Within r2SCAN, a-In-Si-O (In:Si = 5:1) containing an H_i defect (per-site values, averaged) (remark: a learned potential made the glass; not checked against measurements; in r2SCAN it would probably ionise first at some sites) is found to have an easiest single-hop barrier for hydrogen migration among the metal cations, charge state -1 of 0.78 eV.
Within HSE06 (relaxed in HSE06), an O vacancy with one H inside, in amorphous InTiO (cation ratio In:Ti = 5:1) (per-site values, averaged) (remark: a learned potential made the glass; not checked against measurements; in r2SCAN it would probably ionise first at some sites) is found to have a min. single-hop energy barrier for hydroxyl formation from H bound to metal, charge state +1 of 1.13 eV and an easiest single-hop barrier for hydrogen migration among the metal cations, charge state +1 of 1.37 eV.